Simulation summary

## cubic Li3Sb, keeping the Li3Bi lattice
DFT (PBE) results
remark: without LO-TO splitting
highest-frequency Γ mode without LO–TO splitting: 303 cm-1

## tin zinc sulfide (SnZnS2) (P-6m2)
HSE06@PBE results
theoretical direct band gap: 1.506 eV